Simulation summary

At the r2SCAN level, the Y-Co-Al compound Y4CoAl12 (#229) (spin-paired calculation) shows an elastic shear modulus of 75.4 GPa and an E of 176 GPa. At the r2SCAN+rVV10 level, Li2CN2 (I4/mmm) shows an elastic shear modulus of 14 GPa and an E of 39 GPa. At the r2SCAN+rVV10 level, the potassium indium selenide KInSe2 (#140) shows an elastic shear modulus of 17 GPa and an E of 42 GPa. At the r2SCAN level, the La-Pd-Ga compound La2Pd3Ga2 (#63) shows an elastic shear modulus of 16 GPa and an E of 45 GPa. At the r2SCAN level, WC-type ZrS shows an elastic shear modulus of 92 GPa and an E of 229 GPa. According to r2SCAN, the zirconium tungsten silicide Zr2W3Si4 (#62) has an elastic shear modulus of 104 GPa and an E of 269 GPa. At the r2SCAN level, Cu2ZnSiTeSe3 (#1) shows an elastic shear modulus of 31 GPa and an E of 79 GPa. At the r2SCAN level, the magnesium cadmium tungsten oxide Mg2CdWO6 (#146) shows an elastic shear modulus of 60 GPa and an E of 158 GPa. According to r2SCAN+rVV10, the strontium aluminum oxide Sr2Al2O5 (#46) has an elastic shear modulus of 65 GPa and an E of 169 GPa. According to r2SCAN, Hf3Mo2Ge3 (P63/mcm) has an elastic shear modulus of 71 GPa and an E of 187 GPa. According to r2SCAN+rVV10, LaWBO6 (P21) has an elastic shear modulus of 41 GPa and an E of 110 GPa. According to r2SCAN+rVV10, delafossite CuScO2 (R-3m) has an elastic shear modulus of 48 GPa and an E of 131 GPa.